* Bi6TeO12 (R-3), Bi_Te–Te_Bi double antisite, charge: 0: r²SCAN energy to exchange two nearby atoms 1.61 eV
* Ir3MgSi7 (R-3c), Ir_Si–Si_Ir double antisite, charge: 0: r²SCAN energy to exchange two nearby atoms 2.32 eV
* V4Cu3S8 (Cm), single Cu ↔ V site swap, charge: 0: r²SCAN energy to exchange two nearby atoms 1.00 eV
* cementite-type Cr3C, C_Cr–Cr_C double antisite, charge: 0: r²SCAN (remark: ends as another defect, in which an exchanged atom lies far from the site that it was given) energy to exchange two nearby atoms 4.64 eV
* RuSc2Y (P4/mmm), Sc_Y–Y_Sc double antisite, charge: 0: r²SCAN energy to exchange two nearby atoms 0.34 eV
* SnPtCa (Pnma), Pt_Sn–Sn_Pt double antisite, charge: 0: r²SCAN energy to exchange two nearby atoms 1.83 eV
* Rh8ScY3 (R3m), Sc_Y–Y_Sc double antisite, charge: 0: r²SCAN energy to exchange two nearby atoms -0.05 eV
* Al2Sr3Si2 (Immm), Al_Si–Si_Al double antisite, charge: 0: r²SCAN energy to exchange two nearby atoms 0.45 eV
* Cd4TeSe3 (P-43m), Cd and Te on each other's sites, charge: 0: r²SCAN+rVV10 energy to exchange two nearby atoms 4.45 eV
* GaVCo2 (Fm-3m), single Ga ↔ V site swap, charge: 0: r²SCAN energy to exchange two nearby atoms 1.39 eV
* AlTi3C4 (Pm-3m), Al_Ti–Ti_Al double antisite, charge: 0: r²SCAN energy to exchange two nearby atoms 0.06 eV
* Sn2SrAs2 (R-3m), Sn_Sr–Sr_Sn double antisite, charge: 0: r²SCAN+rVV10 energy to exchange two nearby atoms 1.17 eV
* Rh3YB2 (P6/mmm), Rh_Y–Y_Rh double antisite, charge: 0: r²SCAN energy to exchange two nearby atoms 3.30 eV
* Mo4GaTe4Se4 (F-43m), Ga_Te–Te_Ga double antisite, charge: 0: r²SCAN (remark: ends as another defect, in which an exchanged atom lies far from the site that it was given) energy to exchange two nearby atoms 3.14 eV
* cubic antiperovskite SnBa3O, Ba_Sn–Sn_Ba double antisite, charge: 0: r²SCAN+rVV10 energy to exchange two nearby atoms 6.01 eV
* SnAg2BaS4 (I222), Ag_Ba–Ba_Ag double antisite, charge: 0: r²SCAN (remark: ends as another defect, in which an exchanged atom lies far from the site that it was given) energy to exchange two nearby atoms 1.19 eV
* Nb5Ba2O9 (P4/mmm), Ba_Nb–Nb_Ba double antisite, charge: 0: r²SCAN energy to exchange two nearby atoms 7.74 eV
* In4IrBa (Pmma), In_Ir–Ir_In double antisite, charge: 0: r²SCAN energy to exchange two nearby atoms 2.10 eV
* orthorhombic palladium monosilicide, Pd_Si–Si_Pd double antisite, charge: 0: r²SCAN energy to exchange two nearby atoms 1.82 eV
* barium magnesium niobate (Ba3MgNb2O9) (P-3m1), Mg_Nb–Nb_Mg double antisite, charge: 0: r²SCAN energy to exchange two nearby atoms 1.58 eV
* Bi2(SeO3)3 (P21/c), O and Se on each other's sites, charge: 0: r²SCAN (remark: ends as another defect, in which an exchanged atom lies far from the site that it was given) energy to exchange two nearby atoms 5.88 eV
* Ba3Si2B6O16 (P-1), B and Si on each other's sites, charge: 0: r²SCAN energy to exchange two nearby atoms 0.79 eV
* 2H-CuAlO2 (P63/mmc), Al and Cu on each other's sites, charge: 0: r²SCAN energy to exchange two nearby atoms 5.27 eV
* SnAgY (P63mc), Ag_Sn–Sn_Ag double antisite, charge: 0: r²SCAN energy to exchange two nearby atoms 1.88 eV